Computed values

Cu replacing Ga in CuAu-ordered GaAlAs2 (an ordered alloy) was studied in DD-RSH-CAM, where its shortest Cu–As bond length, q = 0 equals 2.43 Å, its off-centre displacement of the Cu atom at charge 0 equals 0.05 Å, its shortest Cu–As bond length, q = -1 equals 2.44 Å, its off-centre displacement of the Cu atom at charge -1 equals 0.01 Å, its shortest Cu–As bond length, q = -2 equals 2.40 Å and its off-centre displacement of the Cu atom at charge -2 equals 0.01 Å.
Cu replacing Ga in gallium(III) arsenide was studied in DFT-r2SCAN, where its shortest Cu–As bond length, q = -1 equals 2.35 Å, its off-centre displacement of the Cu atom at charge -1 equals 0.01 Å, its shortest Cu–As bond length, q = -2 equals 2.34 Å and its off-centre displacement of the Cu atom at charge -2 equals 0.02 Å.
Cu replacing In in indium(III) arsenide was studied in DD-RSH-CAM (remark: this charge state isn't settled), where its shortest Cu–As bond length, q = -1 equals 2.47 Å and its off-centre displacement of the Cu atom at charge -1 equals 0.04 Å.
Cu on Al's site in zinc-blende AlAs [F-43m] was studied in DFT-HSE06, where its shortest Cu–As bond length, q = -2 equals 2.38 Å and its off-centre displacement of the Cu atom at charge -2 equals 0.00 Å.
Within DD-RSH-CAM, the Cu interstitial in monoclinic arsenic tritelluride (remark: this charge state isn't settled) is found to have a shortest Cu–As bond length, q = +1 of 2.46 Å.
Within r2SCAN+rVV10, the Cu interstitial in arsenic selenide [C2/m, monoclinic] is found to have a shortest Cu–As bond length, q = +1 of 2.33 Å and a shortest Cu–As bond length, q = -1 of 2.37 Å.